Q: What does r2SCAN+rVV10 give for HoAgTe2 (P-421m)?
A: The volume is 29 Å³ per atom.

Task: estimate the r2SCAN+rVV10 result for Cr3TeI7 (P3m1).
Answer: barrier to sliding 1.65 meV/Å² and barrier to sliding, at the harder gap if there are two 1.65 meV/Å²

Task: estimate the DFT-HSE06 result for DyCuOSe (P4/nmm) (remark: 4f levels left out).
Answer: calculated least direct gap 2.35 eV and calculated band gap with spin-orbit coupling 2.28 eV

Task: estimate the r2SCAN+rVV10 result for PbSb2O6-type calcium metaantimonate.
Answer: energy of formation -2.1 eV per atom

Q: What does DFT-r2SCAN give for W3Fe3N (Fd-3m)?
A: The density is 14.13 g/cm³, the energy above competing phases is 92 meV/atom, the cohesive energy is 6.14 eV/atom and the states at Fermi level is 0.75 per eV per atom.

Task: estimate the DFT-r2SCAN result for an AuZr2(1 0 5) slab (I4/mmm).
Answer: surface energy 1.7 J/m²

Q: What does DFT-r2SCAN give for a neutral Na monovacancy in SnAuNa (Imm2) (Na-rich limit)?
A: The defect formation energy is 1.5 eV.

Task: estimate the DFT-r2SCAN result for Sc3Se2S (Immm).
Answer: bulk modulus 90 GPa

Task: estimate the DFT-r2SCAN result for Mg6Ba2Si3 (P-62m).
Answer: energy of formation -0.3 eV per atom

Task: estimate the DFT-r2SCAN result for IrSc16C8 (P-3m1).
Answer: net moment 0.0 μB per atom

Task: estimate the DFT-r2SCAN result for OsCa4N4 (P-1).
Answer: energy of formation -0.8 eV per atom

Q: What does DFT-r2SCAN give for Zr7Bi16SiO40 (Cm)?
A: The density is 9.13 g/cm³, the energy above competing phases is 107 meV/atom and the cohesive energy is 5.12 eV/atom.

Q: What does DFT-r2SCAN give for interstitial Br in Ba2Y2O5 (C2/m) (remark: with the framework broken)?
A: The binding energy of one added Br atom is -2.32 eV.

Q: What does DFT-r2SCAN give for thulium titanate (Tm2Ti2O7) (Fd-3m)?
A: The energy of formation is -3.7 eV per atom.

Task: estimate the DFT-r2SCAN result for a SnPt5Si(0 0 1) slab (P4/mmm).
Answer: surface energy 1.7 J/m²

Q: What does r2SCAN+rVV10 give for MoZr7N8 (Fm-3m)?
A: The volume is 12 Å³ per atom.